Calculated properties

| formula | system | method | remark | Bader charge of the attacked Sn [e] | Bader charge of the leaving O [e] | Bader charge of the molecule's F [e] | Bader charge of the transferred H [e] |
|---|---|---|---|---|---|---|---|
| SnO2 glass | reaction Sn-O + HF → Sn-F + H-O of one molecule with one Sn-O bond, at one 1.93 Å bond picked for a low transition state, with the attacked Sn bonded to 5 O, and the leaving O to 2 Sn at an angle of 141° to the bond, in the product | r2SCAN+rVV10 | a learned potential made the glass; other bonds change too; the molecule falls apart with no barrier; the attacked bond doesn't fully break | 2.60 | -1.32 | -0.78 | 0.67 |